DFT results

When P incorporated on the C sublattice in trigonal HfZr2CN2 (P3m1, No. 156) (25% P-doped) is calculated with DFT (PBEsol), the density of states within about 0.4 eV of the Fermi level is 0.302 states/eV per atom.